Compound  Theory  Result
homoepitaxial Pd(100) film grown at 480 K and 0.05 ML/s  GGA-PBE  terrace barrier 0.730 eV
homoepitaxial Rh(100) film grown at 520 K and 0.05 ML/s  GGA-PBE  terrace barrier 0.912 eV; descent barrier 1.21 eV
Au on the Pd(100) seed (−2% strain, 0.5 ML/s deposition at 320 K)  VASP (PBE)  terrace barrier 0.552 eV; descent barrier 0.488 eV; log10 of the islands per cm² 12.81; seed left bare at 1 ML 7.95 %; atoms swapped into the seed 0.0 %
silver homoepitaxy on the (100) surface with +2% lattice strain, a growth temperature of 290 K and a growth rate of 0.5 ML/s  GGA-PBE  terrace barrier 0.469 eV; descent barrier 0.453 eV